Compound, Space group, System, Theory, Remark, Result
HfO4Zr, "Pc, No. 7", "substitutional aluminum impurity at the zirconium site, polar orthorhombic phase, alternating Hf/Zr (001) layers, charge state -1", DFT (r2SCAN), "such values missed their lab check, which had only other elements", initial-state Zr 3d core-level shift ΔEB with respect to the perfect crystal for the atom at 3.8 Å from the defect centre -0.43 eV; initial-state Hf 4f core-level shift ΔEB with respect to the perfect crystal for the atom at 4.2 Å from the defect centre -0.35 eV
monoclinic O2Zr, "P21/c, No. 14", "substitutional silicon impurity at the zirconium site neighboring a substitutional nitrogen impurity at the oxygen site, charge state -1, at the O site coordinated by 4 Zr at 2.15–2.27 Å", DFT (r2SCAN), "such values missed their lab check, which had only other elements", initial-state Zr 3d core-level shift ΔEB with respect to the perfect crystal for the atom at 4.3 Å from the defect centre -0.35 eV